Calculated properties

r2SCAN predicts that thallium dihydrogen phosphite in Pna21 has an electron effective mass of 0.72 m_0.
r²SCAN+U predicts that Ca2FeNbO6 in P21/c has an electron effective mass of 3.70 m_0.
r2SCAN predicts that Cs2Zn2Si8O19 in C2 has an electron effective mass of 0.52 m_0.
r2SCAN predicts that apatite-type barium bromophosphate has an electron effective mass of 0.68 m_0.
r²SCAN+rVV10 gives CsCaDyCl6 in P312 an electron effective mass of 4.90 m_0.
r²SCAN+U gives TlMn2SnO6 in P1 an electron effective mass of 0.31 m_0.
r2SCAN predicts that SiP2O7 in P-1 has an electron effective mass of 0.53 m_0.
r²SCAN+U gives K3Ce2YO6 in C2/m an electron effective mass of 0.82 m_0.
r²SCAN+U predicts that MnGaF5 in C2/c has an electron effective mass of 0.52 m_0.
r2SCAN gives LiLa3SiS7 in P63 an electron effective mass of 1.10 m_0.
r2SCAN gives Cs2Li2RhO4 in Immm an electron effective mass of 16.00 m_0.
r2SCAN gives YTaPt2Sn2 in Pmn21 an electron effective mass of 0.88 m_0.
r²SCAN+rVV10 gives Rb3PmAc2Se6 in C2/m an electron effective mass of 0.56 m_0.
r2SCAN gives RbPO3 in P21/c an electron effective mass of 0.53 m_0.
r²SCAN+rVV10 predicts that SmTbO2Br2 in P4mm has an electron effective mass of 0.64 m_0.
r2SCAN gives CsRb3Zn2Pb2 in Pm an electron effective mass of 0.27 m_0.
r²SCAN+rVV10 predicts that C12H10Br4Hg2N4 in P-1 has an electron effective mass of 4.40 m_0.
r²SCAN+rVV10 gives Tl3Bi2Cl9 in P321 an electron effective mass of 0.81 m_0.
r²SCAN+rVV10 gives Tl2InSbCl6 in R3 an electron effective mass of 1.30 m_0.
r²SCAN+rVV10 predicts that BaCaMnSe3 in Cmcm has an electron effective mass of 0.59 m_0.
r²SCAN+U gives Ca3YMn3O3(BO3)4 in Pm an electron effective mass of 4.20 m_0.
r2SCAN gives G-praseodymium disilicate an electron effective mass of 1.00 m_0.
r2SCAN predicts that Rb2Li2SiO4 in P-1 has an electron effective mass of 0.47 m_0.
r²SCAN+rVV10 predicts that Nd4N2Te3 in Pnma has an electron effective mass of 0.92 m_0.
r²SCAN+U gives Ni(SeO3)2 in P21/c an electron effective mass of 1.70 m_0.
r2SCAN gives YPdTeO6 in P-31c an electron effective mass of 8.20 m_0.
r²SCAN+rVV10 gives C6H17GeN3S3 in P-1 an electron effective mass of 4.30 m_0.
r²SCAN+rVV10 predicts that Cs2LiLuBi2 in Ibam has an electron effective mass of 0.59 m_0.
r2SCAN predicts that Cs2SrNb2O7 in C2/m has an electron effective mass of 0.59 m_0.
r²SCAN+rVV10 predicts that CsMnP in P4/nmm has an electron effective mass of 0.62 m_0.
r²SCAN+rVV10 gives BaAs2Se4 in Cc an electron effective mass of 1.50 m_0.
r²SCAN+rVV10 gives SrIn2Se2S2 in Cccm an electron effective mass of 0.28 m_0.